We ran PBE0-D3(BJ) on gaseous SbMe2(NMe2) and found that its min. d(Sb-C) (central atom–ligand) is 2.149 Å, its d_max(Sb-C), center to ligand is 2.162 Å, its Sb-N bond length (central atom to ligand) is 2.040 Å, its central Sb atomic charge from intrinsic atomic orbitals is 0.88 e and its central-atom Sb charge from Bader charge analysis is 1.27 e.
When gaseous SbMe2(NEt2) is calculated with PBE0-D3(BJ), the min. d(Sb-C) (central atom–ligand) is 2.149 Å, the d_max(Sb-C), center to ligand is 2.161 Å, the Sb-N bond length (central atom to ligand) is 2.028 Å, the central Sb atomic charge from intrinsic atomic orbitals is 0.87 e and the central-atom Sb charge from Bader charge analysis is 1.28 e.
We ran ωB97X-D3(BJ) on gaseous SbEt2⁺ (singlet, cation of: diethylantimony) and found that its minimum Sb–C distance between central atom and ligand is 2.096 Å, its longest Sb–C distance from the central atom to a ligand is 2.120 Å and its θ(C–Sb–C) is 99 deg.